First-principles data

Task: estimate the DFT (r2SCAN) result for an O atom (bonded to 3 In; 2.96 Å from the defect) at an O vacancy with one H 3.6 Å away (charge -1; as H on metal; the missing O was bonded to 3 In and 1 Ga; the metals nearest to the vacant site are Ga at 1.3 Å, In at 1.7 Å, In at 2.6 Å, In at 2.6 Å and In at 3.7 Å) in amorphous In-Ga mixed oxide with a molar In-to-Ga ratio of 3:1 (remark: such values missed their lab check; a learned potential made the glass; metals trap two of the electrons, and in HSE06 such forms are almost never as stable as charge +1).
Answer: quadrupole coupling C_Q of ¹⁷O 4.77 MHz and field-gradient asymmetry η 0.25

Task: estimate the DFT (r2SCAN) result for an O atom (bonded to 3 In and 1 Zn; 2.99 Å from the defect) at interstitial H (charge -1; as H on metal; nearest metals In at 1.9 Å, In at 1.9 Å, In at 3.2 Å, In at 3.2 Å and In at 3.5 Å) in amorphous In-Zn mixed oxide with a molar In-to-Zn ratio of 5:1 (remark: such values missed their lab check; a learned potential made the glass; usually not the lowest form at this charge; includes a lasting rearrangement of the glass).
Answer: quadrupole coupling C_Q of ¹⁷O 3.08 MHz and field-gradient asymmetry η 0.07

Q: What does LAK on r2SCAN geometries give for an O atom (bonded to 2 In and 2 Ga; 3.28 Å from the defect) at interstitial H (charge +1; as a hydroxyl; nearest metals Ga at 2.2 Å, Ga at 2.5 Å, In at 2.6 Å, Ga at 2.8 Å and Ga at 3.0 Å) in amorphous In-Ga mixed oxide with a molar In-to-Ga ratio of 1:5 (remark: such values missed their lab check; a learned potential made the glass)?
A: The quadrupole coupling C_Q of ¹⁷O is -2.37 MHz.

Q: What does HSE06 on r2SCAN geometries give for an O atom (bonded to 2 In and 2 Zn at 2.00 to 2.24 Å) in amorphous In-Zn mixed oxide with a molar In-to-Zn ratio of 1:1 (undefected host, quenched structure no. 6) (remark: such values missed their lab check; a learned potential made the glass; the sign means little, as η is near 1)?
A: The quadrupole coupling C_Q of ¹⁷O is -2.41 MHz.

Task: estimate the HSE06 on r2SCAN geometries result for an O atom (bonded to 2 In and 2 Ga; 3.43 Å from the defect) at interstitial H (charge -1; as a hydroxyl; nearest metals Ga at 2.5 Å, Ga at 2.6 Å, In at 2.7 Å, In at 3.2 Å and Ga at 3.2 Å) in amorphous In-Ga mixed oxide with a molar In-to-Ga ratio of 1:2 (remark: such values missed their lab check; a learned potential made the glass; metals trap two of the electrons, and in HSE06 such forms are almost never as stable as charge +1).
Answer: quadrupole coupling C_Q of ¹⁷O -2.66 MHz

Q: What does DFT (r2SCAN) give for an O atom (bonded to 2 In and 1 Ga at 1.88 to 2.13 Å) in amorphous In-Ga mixed oxide with a molar In-to-Ga ratio of 2:1 (undefected host, quenched structure no. 8) (remark: such values missed their lab check; a learned potential made the glass)?
A: The quadrupole coupling C_Q of ¹⁷O is -3.42 MHz and the field-gradient asymmetry η is 0.87.

Q: What does DFT (r2SCAN) give for an O atom (bonded to 3 In and 1 Zn at 1.96 to 2.59 Å) in amorphous In-Zn oxide (In:Zn = 1:2) (defect-free, quenched sample 4) (remark: such values missed their lab check; a learned potential made the glass)?
A: The quadrupole coupling C_Q of ¹⁷O is 2.40 MHz and the field-gradient asymmetry η is 0.75.

Task: estimate the LAK on r2SCAN geometries result for an O atom (bonded to 2 In and 2 Zn; 3.45 Å from the defect) at interstitial H (charge -1; as a hydroxyl; nearest metals Zn at 2.6 Å, Zn at 2.6 Å, In at 2.6 Å, In at 2.8 Å and In at 2.8 Å) in amorphous oxide with a metal composition of In:Ga:Zn = 2:1:3 (remark: such values missed their lab check; a learned potential made the glass; it may ionize in a larger cell; metals trap two of the electrons, and in HSE06 such forms are almost never as stable as charge +1; includes a lasting rearrangement of the glass; the sign means little, as η is near 1).
Answer: quadrupole coupling C_Q of ¹⁷O 1.66 MHz